Calculated properties

* Ba2IP (R-3m): r²SCAN average volume per atom 40.8 Å3/atom
* As2Co2O5 (P-1): r²SCAN+U average volume per atom 13.5 Å3/atom
* Ge3Ni (C2/m): r²SCAN average volume per atom 17.8 Å3/atom
* Hf5Nb3 (Pmma): r²SCAN average volume per atom 20.8 Å3/atom
* perovskite ErO3Sc: HSE06 average volume per atom 12.0 Å3/atom
* IrO5Ru2 (Pmn21): r²SCAN average volume per atom 11.0 Å3/atom
* NaO6V3 (P-6): r²SCAN average volume per atom 10.3 Å3/atom
* CuGe2InP4 (Pc): r²SCAN+rVV10 average volume per atom 20.4 Å3/atom
* TiBN2 (C2): r²SCAN average volume per atom 9.9 Å3/atom
* CHPNF5 (Pnma): HSE06+D3 average volume per atom 14.5 Å3/atom
* Cu3Sn2 (P-6m2): r²SCAN average volume per atom 17.2 Å3/atom
* La2Te4V (P21/m): r²SCAN+rVV10 average volume per atom 31.0 Å3/atom
* Ca2O5Y2 (Pbam): r²SCAN average volume per atom 14.2 Å3/atom
* BiCaFeO4 (Pna21): r²SCAN+U average volume per atom 15.3 Å3/atom
* Al2O5W (C2): r²SCAN average volume per atom 9.5 Å3/atom
* BGa2 (C2/m): r²SCAN average volume per atom 15.9 Å3/atom
* Si6Sn (P21/m): r²SCAN average volume per atom 21.8 Å3/atom
* Zn3Mn5O8 (R-3m): r²SCAN+U average volume per atom 10.5 Å3/atom
* BIn4 (C2/m): r²SCAN average volume per atom 22.8 Å3/atom
* MgIn2SnP4 (I-42m): r²SCAN+rVV10 average volume per atom 25.1 Å3/atom
* RbSrLuTeO6 (F-43m): r²SCAN average volume per atom 13.9 Å3/atom
* SrY3HfN5 (P3m1): r²SCAN average volume per atom 14.7 Å3/atom
* B20 RuSi: r²SCAN average volume per atom 13.0 Å3/atom
* Mo2O5 (I41/amd): r²SCAN average volume per atom 12.8 Å3/atom